Calculated properties

With LDA+U, we obtain for MgWO4 (I41/a) (remark: doubtful) a hole effective mass m_h* harmonically averaged over directions of 1.879 m0.